Calculated properties

Compound, Space group, System, Method, Result
monoclinic NbW2S4Se2, "Cm, No. 8", "I substituting for S (site 3 of 4), 1 in every 12 substituted", r2SCAN+D3(BJ), a 12.84 Å; b-axis lattice constant 3.289 Å; c-axis lattice parameter 9.943 Å; average of the 3 shortest interatomic distances from the doping site 2.714 Å; relative change in volume per atom 3.965 %
orthorhombic RuNiSi4, "Cmmm, No. 65", "Ir substituting for Ru, +3% biaxial strain in the (110) plane (cubic {100}), 1 in 4 substituted", DFT (PBE), a 5.303 Å; b-axis lattice constant 5.655 Å; c-axis lattice parameter 5.846 Å; average of the 8 shortest interatomic distances from the doping site 2.493 Å; relative change in volume per atom 0.337 %